Computed values

[HSE06] PtRb2H6 (Fm-3m): theoretical band gap E_g = 5.08 eV
[r²SCAN] MnRhPtAl (I-4m2): unsigned on-site spin magnetic moment (Mn, w/ SOC) = 3.93 μB
[r²SCAN] TiTbGe (I4/mmm): modulus of rigidity (G) = 58.6 GPa, Young's modulus = 145 GPa, Poisson coefficient = 0.23, crystallographic density D_x = 7.28 g/cm³, bulk modulus B = 90.4 GPa, universal anisotropy factor A_U = 0.51
[r²SCAN] Sn2ZnLu (P4/nmm): avg. Im ε_inter for λ from 800 to 2500 nm = 29